First-principles data

At the GGA-PBEsol level, Sc2CS (space group P63/mmc) shows a formation energy from the elements of -1.41 eV/atom.
According to DFT-LDA, MgCd2ZnS4 (space group Pmm2) (remark: doubtful: it includes the strain energy of another functional's geometry) has a formation energy from the elements of -0.93 eV/atom.
According to GGA-PBEsol, BaSnV2O8 (space group P-3m1) has a formation energy from the elements of -2.46 eV/atom.
At the WC level, RbLiTeI6 (space group P312) shows a formation energy from the elements of -0.86 eV/atom.